Computed values

crystal; space group; system; functional; remark; result
zinc-blende SiGe; -; complex formed by a C-on-Si substitution and H in an interstitial position, an ordered alloy, charge 0, C3v symmetry, local vibrational mode: the 4th highest of 4; r²SCAN; -; "proportion of the vibrational mode's kinetic energy localised on the carbon of the defect 0.79; proportion of the vibrational mode's kinetic energy localised on the hydrogen of the defect 0.06; squared amplitude of the normalized mass-weighted eigenvector on a Ge atom 2.06 Å from the defect C, largest of 3 such values 0.02; squared amplitude of the normalized mass-weighted eigenvector on a Ge atom 2.06 Å from the defect C, 2nd largest of 3 such values 0.02; 3rd highest kinetic energy distribution (KED) fraction among the 3 germanium atoms 2.06 Å from the defect's carbon 0.02; tilt of the defect C atom's oscillation direction away from ⟨111⟩ 0 °"
zinc-blende ZnS; F-43m; vacancy of S next to interstitial H, charge -1, C2v symmetry, local vibrational mode: the 2nd highest of 3, a bend or wag of H across its bonds to Zn and Zn; r²SCAN; the cell may be too small; "proportion of the vibrational mode's kinetic energy localised on the hydrogen of the defect 0.98; tilt of the defect H atom's oscillation direction away from ⟨100⟩ 1 °"
zinc-blende InP; F-43m; Be on In's site next to O on P's site, charge +2, Cs symmetry, local vibrational mode: the 8th highest of 8 found about its light atoms, in a phonon gap; r²SCAN; -; kinetic energy fraction of the mode localized on the smaller contributor of the 2 P neighbors at 2.16 Å from the defect Be 0.06
2H-WSe2; P63/mmc; N on Se's site next to Re on W's site, 2H polytype, at the measured lattice, charge 0, Cs symmetry, local vibrational mode: the 3rd highest of 4, mainly a stretch of Re-N; r²SCAN; -; "proportion of the vibrational mode's kinetic energy localised on the nitrogen of the defect 0.96; mode KE fraction on one Re (2.04 Å from defect N) 0.02; vibration angle of the defect's N atom with respect to the c-axis 42 °"
GaN (gallium nitride); -; complex formed by a B-on-Ga substitution and Li in an interstitial position, charge +1, Cs symmetry, local vibrational mode: the 9th highest of 9, in a phonon gap; r²SCAN; -; "proportion of the vibrational mode's kinetic energy localised on the lithium of the defect 0.21; proportion of the vibrational mode's kinetic energy localised on the boron of the defect 0.17; normalized kinetic energy distribution (KED) weight in the mode for a neighboring N atom 1.79 Å away from the defect's B 0.10; mode KE fraction on one Ga (2.54 Å from defect Li) 0.07; normalized kinetic energy distribution (KED) weight in the mode for a neighboring N atom 1.67 Å away from the defect's B 0.05; normalized kinetic energy distribution (KED) weight in the mode for a neighboring N atom 1.69 Å away from the defect's B 0.04"
HfZrO4; Pc; Si on Hf's site next to a vacancy of Hf, polar orthorhombic phase, Hf and Zr in alternate (001) planes, charge -4, C1 symmetry, local vibrational mode: the 3rd highest of 3, mainly a stretch of O-Si; r²SCAN; may lie within the host's longitudinal optical band; "normalized kinetic energy distribution (KED) weight in the mode for a neighboring O atom 1.66 Å away from the defect's Si 0.53; proportion of the vibrational mode's kinetic energy localised on the silicon of the defect 0.13; normalized kinetic energy distribution (KED) weight in the mode for a neighboring O atom 1.65 Å away from the defect's Si 0.10; normalized kinetic energy distribution (KED) weight in the mode for a neighboring O atom 1.58 Å away from the defect's Si 0.07; normalized kinetic energy distribution (KED) weight in the mode for a neighboring O atom 1.70 Å away from the defect's Si 0.07"
Ge (germanium); -; complex formed by a substitutional S dopant and a substitutional S dopant, at the measured lattice, charge +2, D3d symmetry, local vibrational mode: the highest of 2, shared by the defect's S and S, 2-fold degenerate; r²SCAN; -; "kinetic energy fraction of the mode localized on the 5th largest contributor of the 6 Ge neighbors at 2.38 Å from the defect S 0.04; kinetic energy fraction of the mode localized on the 6th largest contributor of the 6 Ge neighbors at 2.38 Å from the defect S 0.03"
monoclinic zirconium dioxide; -; complex formed by a Si-on-Zr substitution and a Si-on-Zr substitution, charge 0, C1 symmetry, local vibrational mode: the 3rd highest of 3; r²SCAN; -; "normalized kinetic energy distribution (KED) weight in the mode for a neighboring O atom 1.67 Å away from the defect's Si 0.44; kinetic energy distribution (KED) fraction for the more strongly contributing of 2 O atoms located 1.65 Å from the defect Si 0.29; modal KE fraction on the defect Si with the smaller d_min(Si–O) 0.12; kinetic energy distribution (KED) fraction for the more weakly contributing of 2 O atoms located 1.65 Å from the defect Si 0.05; normalized kinetic energy distribution (KED) weight in the mode for a neighboring O atom 1.76 Å away from the defect's Si 0.03"
monoclinic gallium(III) oxide; -; complex formed by a Li-on-Ga substitution and a Si-on-Ga substitution, charge -1, at a 4-fold site of Ga and a 6-fold site of Ga, C1 symmetry, local vibrational mode: the 4th highest of 4, mostly of atoms other than the defect's Si; r²SCAN; may lie within the host's longitudinal optical band; "normalized kinetic energy distribution (KED) weight in the mode for a neighboring O atom 1.67 Å away from the defect's Si 0.40; normalized kinetic energy distribution (KED) weight in the mode for a neighboring O atom 1.66 Å away from the defect's Si 0.19; proportion of the vibrational mode's kinetic energy localised on the silicon of the defect 0.09; normalized kinetic energy distribution (KED) weight in the mode for a neighboring O atom 1.65 Å away from the defect's Si 0.07; normalized kinetic energy distribution (KED) weight in the mode for a neighboring O atom 1.61 Å away from the defect's Si 0.06"
ZrSiO4; I41/amd; F on O's site next to P on Si's site, charge 0, Cs symmetry, local vibrational mode: the only one, mostly of atoms other than the defect's P and F, in a phonon gap; r²SCAN; -; "fraction of the mode's kinetic energy on a nearby O atom (larger contribution of 2 such atoms) 0.24; squared amplitude of the normalized mass-weighted eigenvector on a nearby O atom (smaller value of 2 such atoms) 0.22; mode KE fraction on one Si (2.34 Å from defect P) 0.22; kinetic energy distribution (KED) fraction for the more strongly contributing of 2 O atoms located 1.59 Å from the defect P 0.03; kinetic energy distribution (KED) fraction for the more weakly contributing of 2 O atoms located 1.59 Å from the defect P 0.03; proportion of the vibrational mode's kinetic energy localised on the phosphorus of the defect 0.03"
rutile GeO2; P42/mnm; N on O's site next to interstitial H, charge 0, Cs symmetry, local vibrational mode: the 3rd highest of 3, a bend or wag of H across its bond to N; r²SCAN; -; "proportion of the vibrational mode's kinetic energy localised on the hydrogen of the defect 0.89; proportion of the vibrational mode's kinetic energy localised on the nitrogen of the defect 0.10; vibration angle of the defect's H atom with respect to the c-axis 0 °"
ZnO (zinc oxide); -; S-on-O substitution, charge 0, C3v symmetry, local vibrational mode: the 2nd highest of 2, mainly a stretch of Zn-S, in a phonon gap; r²SCAN; -; "proportion of the vibrational mode's kinetic energy localised on the sulfur of the defect 0.65; mode KE fraction on one Zn (2.25 Å from defect S) 0.14; squared amplitude of the normalized mass-weighted eigenvector on a Zn atom 2.24 Å from the defect S, largest of 3 such values 0.03; squared amplitude of the normalized mass-weighted eigenvector on a Zn atom 2.24 Å from the defect S, 2nd largest of 3 such values 0.02; 3rd highest kinetic energy distribution (KED) fraction among the 3 zinc atoms 2.24 Å from the defect's sulfur 0.02; vibration angle of the defect's S atom with respect to the c-axis 1 °"
hexagonal lanthana; -; Si-on-La substitution, charge -1, Cs symmetry, local vibrational mode: the highest of 2, mainly a stretch of O-Si; r²SCAN; the structure may be metastable in r2SCAN; "kinetic energy distribution (KED) fraction for the more strongly contributing of 2 O atoms located 1.73 Å from the defect Si 0.45; proportion of the vibrational mode's kinetic energy localised on the silicon of the defect 0.29; kinetic energy distribution (KED) fraction for the more weakly contributing of 2 O atoms located 1.73 Å from the defect Si 0.17; normalized kinetic energy distribution (KED) weight in the mode for a neighboring O atom 1.81 Å away from the defect's Si 0.04; vibration angle of the defect's Si atom with respect to the c-axis 30 °"
C-type yttria; -; complex formed by a N-on-O substitution and a Si-on-Y substitution, charge +4, C1 symmetry, local vibrational mode: the 2nd highest of 6; r²SCAN; -; "proportion of the vibrational mode's kinetic energy localised on the silicon of the defect 0.45; normalized kinetic energy distribution (KED) weight in the mode for a neighboring O atom 1.62 Å away from the defect's Si 0.35; normalized kinetic energy distribution (KED) weight in the mode for a neighboring O atom 1.63 Å away from the defect's Si 0.17; tilt of the defect Si atom's oscillation direction away from ⟨110⟩ 5 °"
rhombohedral LAO; -; complex formed by a Sr-on-La substitution and H in an interstitial position, charge 0, C1 symmetry, local vibrational mode: the highest of 3, mainly a stretch of O-H; r²SCAN; -; "proportion of the vibrational mode's kinetic energy localised on the hydrogen of the defect 0.94; normalized kinetic energy distribution (KED) weight in the mode for a neighboring O atom 0.98 Å away from the defect's H 0.06; vibration angle of the defect's H atom with respect to the c-axis 49 °"
HfSiO4 (hafnium silicate); #141; complex formed by a P-on-Si substitution and Si on the Hf site, charge +1, Cs symmetry, local vibrational mode: the highest of 2; r²SCAN; "the structure may be metastable in r2SCAN; may lie within the host's longitudinal optical band"; "proportion of the vibrational mode's kinetic energy localised on the phosphorus of the defect 0.35; kinetic energy distribution (KED) fraction for the more strongly contributing of 2 O atoms located 1.51 Å from the defect P 0.27; kinetic energy distribution (KED) fraction for the more weakly contributing of 2 O atoms located 1.51 Å from the defect P 0.26; vibration angle of the defect's P atom with respect to the c-axis 90 °"
4H-SiC; P63mc; C on Si's site next to vanadium (V, which isn't a vacancy) on Si's site, 4H polytype, charge 0, C1 symmetry, local vibrational mode: the 4th highest of 6, mostly of atoms other than the defect's C, in a phonon gap; r²SCAN; -; "fraction of the mode's kinetic energy on a nearby V atom 0.04; E_kin(atom)/E_kin(mode) for one C at 1.68 Å from the defect C 0.02"
molybdenite (molybdenum disulphide); #194; complex formed by a Mo monovacancy and H in an interstitial position, 2H polytype, at the measured lattice, charge -3, Cs symmetry, local vibrational mode: the 3rd highest of 3, a bend or wag of H across its bond to S; r²SCAN; the structure may be metastable in r2SCAN; "proportion of the vibrational mode's kinetic energy localised on the hydrogen of the defect 0.95; normalized kinetic energy distribution (KED) weight in the mode for a neighboring S atom 1.35 Å away from the defect's H 0.04; vibration angle of the defect's H atom with respect to the c-axis 89 °"
rutile TiO2; P42/mnm; Ga on Ti's site next to interstitial H, charge 0, C1 symmetry, local vibrational mode: the highest of 2, mainly a stretch of O-H; r²SCAN; the perfect host has unstable modes in r2SCAN; "proportion of the vibrational mode's kinetic energy localised on the hydrogen of the defect 0.94; normalized kinetic energy distribution (KED) weight in the mode for a neighboring O atom 0.98 Å away from the defect's H 0.06; vibration angle of the defect's H atom with respect to the c-axis 89 °"
monoclinic hafnia; -; complex formed by a Nb-on-Hf substitution and H in an interstitial position, charge -1, C1 symmetry, local vibrational mode: the 3rd highest of 3; r²SCAN; -; "proportion of the vibrational mode's kinetic energy localised on the hydrogen of the defect 0.86; fraction of the mode's kinetic energy on a nearby O atom 0.09"
GaSb (gallium antimonide); -; complex formed by a Be-on-Ga substitution and H in an interstitial position, charge 0, C3v symmetry, local vibrational mode: the 3rd highest of 4; r²SCAN; less sure, as it changed much with one k-point; "proportion of the vibrational mode's kinetic energy localised on the beryllium of the defect 0.95; mode KE fraction on one Sb (1.76 Å from defect H) 0.03; tilt of the defect Be atom's oscillation direction away from ⟨111⟩ 0 °"
bixbyite In2O3; Ia-3; Hf on In's site next to interstitial O, charge -1, C1 symmetry, local vibrational mode: the 3rd highest of 5, mostly of atoms other than the defect's O; r²SCAN; may lie within the host's longitudinal optical band; "fractional contribution to the kinetic energy of the mode from one oxygen atom located 2.46 Å from the defect oxygen 0.33; fractional contribution to the kinetic energy of the mode from one oxygen atom located 2.55 Å from the defect oxygen 0.22; proportion of the vibrational mode's kinetic energy localised on the oxygen of the defect 0.09; fraction of the mode's kinetic energy on a nearby O atom 0.06; fractional contribution to the kinetic energy of the mode from one oxygen atom located 2.58 Å from the defect oxygen 0.04; fractional contribution to the kinetic energy of the mode from one oxygen atom located 2.66 Å from the defect oxygen 0.02"